Simulation summary

BaNi$_3$Sb$_2$ in C2/m | r²SCAN | resistivity times mean free path along worst axis 97.5 ×10⁻¹⁶ Ω m²
HfZnGa in C2/m | r²SCAN | resistivity times mean free path along worst axis 30.6 ×10⁻¹⁶ Ω m²
LiPuIr in P4/nmm | r²SCAN | resistivity times mean free path along worst axis 30.0 ×10⁻¹⁶ Ω m²
TiNiPd in C2/m | r²SCAN | resistivity times mean free path along worst axis 18.0 ×10⁻¹⁶ Ω m²